addition channel of the gas-phase WO₂Cl₂ + H₂O reaction leading to WO(OH)₂Cl₂ by ωB97X-D3(BJ) => Hirshfeld charge on the W in the product 0.79 e
the gas-phase addition WOCl4 + SiH2Cl2 → W(SiH2ClO)Cl5 by ωB97X-D3(BJ) => Hirshfeld charge on the W in the product 0.64 e, Hirshfeld charge on the Si in the product 0.42 e
oxidative addition W(CO)₅(g) + CH₃CH₂I(g) → W(C₂H₅)I(CO)₅(g) by ωB97X-D3(BJ) => Hirshfeld charge on the W in the product 0.09 e
addition channel of the gas-phase WO₂Cl₂ + SiH₂Cl₂ reaction leading to WO(SiH₂ClO)Cl₃ by ωB97X-D3(BJ) => Hirshfeld charge on the W in the product 0.72 e, Hirshfeld charge on the Si in the product 0.43 e
gas-phase oxidative addition WCp2 + CH4 → WH(CH3)Cp2 by ωB97X-D3(BJ) => Hirshfeld charge on the W in the product 0.25 e
bimolecular gas-phase insertion step SiH₂ + WCl₅ → W(SiH₂Cl)Cl₄ by ωB97X-D3(BJ) (remark: the bond is only partly broken in the product) => Hirshfeld charge on the W in the product 0.35 e, Hirshfeld charge on the Si in the product 0.25 e
addition channel of the gas-phase WOCl₄ + BCl₃ reaction leading to W(BCl₂O)Cl₅ by ωB97X-D3(BJ) => Hirshfeld charge on the W in the product 0.65 e, Hirshfeld charge on the B in the product 0.22 e